Formula; Symmetry; Case; Theory; Result
Li₂CaMgBr₄Cl₂; P1; uniaxial [010] strain of -2%; r2SCAN meta-GGA; "strain energy Es 1.145 meV per atom; uniaxial stress (tension positive) -0.743 GPa"
zinc-blende ZnO; -; (110) in-plane biaxial strain of +1.6%, no out-of-plane cell relaxation; Tersoff (force field); "strain energy Es 6.090 meV per atom; ⟨σ∥⟩ (tension positive) 5.054 GPa"
Ga₂SeS; R3m; uniaxial [11̄00] strain of -1%; r2SCAN+D3(BJ); "strain energy Es 0.753 meV per atom; uniaxial stress (tension positive) -1.050 GPa"
inverse perovskite Ti₃InN; -; uniaxial [001] strain of +3%; SCAN; "strain energy Es -3.868 meV per atom; uniaxial stress (tension positive) -1.170 GPa"
Ga₂AlTe₃; C2/m; uniaxial [010] strain of -1.2%; rVV10; "strain energy Es 0.794 meV per atom; uniaxial stress (tension positive) -0.678 GPa"
B₂Al₄AsSb₅; P3m1; [0001]–[11̄00] shear strain: +2.25%; BLYP; "strain energy Es 1.352 meV per atom; shear stress 0.721 GPa"
CuHg₂InTe₄; Cm; (010) in-plane biaxial strain of +1.2%; DFT (PBEsol); "strain energy Es 2.102 meV per atom; ⟨σ∥⟩ (tension positive) 0.880 GPa"
KNa₂Au₃SbP; R3m; (0001) in-plane biaxial strain of +1.6%; r2SCAN+rVV10; "strain energy Es 2.236 meV per atom; ⟨σ∥⟩ (tension positive) 0.887 GPa"